DFT results

formula; system; theory; remark; result
interstitial H in the coincidence interface between N-terminated WC-type TaN(0001) and Si-terminated CoSi2(111); ground-state interstitial site, one solute per 0.86 nm² of interface, 7:12 surface-cell match, rotation angle 10.9°, TaN under -2.2% and -2.2% in-plane strain; r2SCAN; "not checked against measurements; an idealized interface, with no sites tried inside the TaN; a lower structure may exist; the clean interface may be only metastable"; energy of the segregated solute minus that of the solute at an interstitial site in bulk CoSi2 -0.91 eV
interstitial N at the coincidence interface of Si-terminated CoSi2(111) with Ti(0001); one solute atom per 0.86 nm², matched at 7:12 surface cells, rotated by 10.9°, Ti strained by -2.2% and -2.2%; PBEsol; "not checked against measurements; an idealized interface, with no sites tried inside the Ti; the partner has distorted; the interface was relaxed in a higher electronic state"; lowest segregation energy relative to an interstitial site in bulk CoSi2 (negative = favored) -5.58 eV
interstitial hydrogen at the Σ = 11 (113)[1-10] symmetrical tilt grain boundary in fluorite-type CoSi2; most energetically favourable interstice, solute density of one atom per 0.94 nm²; r2SCAN; not checked against measurements; energy of the segregated solute minus that of the solute at an interstitial site in bulk CoSi2 -0.51 eV
N (interstitial) at the CoSi2(111)∥Ru(0001) coincidence interface (CoSi2 termination: Si); Γ = 1/0.86 atoms/nm², 7:13 interface supercell, twisted by 5.2°, Ru lattice strained 2% and 2%; PBEsol; "not checked against measurements; an idealized interface, with no sites tried inside the Ru"; lowest segregation energy relative to an interstitial site in bulk CoSi2 (negative = favored) -1.03 eV
interstitial O at the coincidence interface of Si-terminated CoSi2(111) with two sheets of graphene; 1 solute per 1.10 nm², 3:7 surface-cell coincidence, twist 10.9°, graphene strain 0.1% and 0.1%; r2SCAN+rVV10; "not checked against measurements; an idealized interface, with no sites tried inside the graphene"; lowest segregation energy relative to an interstitial site in bulk CoSi2 (negative = favored) -1.47 eV
interstitial H at the coincidence interface of Si-terminated CoSi2(111) with N-terminated wurtzite AlN(000-1); one solute atom per 1.10 nm², matched at 9:13 surface cells, rotated by 13.9°, AlN strained by 0.7% and 0.7%; PBEsol; "not checked against measurements; an idealized interface, with no sites tried inside the AlN"; lowest segregation energy relative to an interstitial site in bulk CoSi2 (negative = favored) -1.04 eV
interstitial H at the coincidence interface of Si-terminated CoSi2(111) with bcc Ta(110); Γ = 1/1.22 atoms/nm², 5:8 interface supercell, twisted by 24.7°, Ta lattice strained 0.5% and -1.5%; RPBE; "not checked against measurements; an idealized interface, with no sites tried inside the Ta"; lowest segregation energy relative to an interstitial site in bulk CoSi2 (negative = favored) -1.15 eV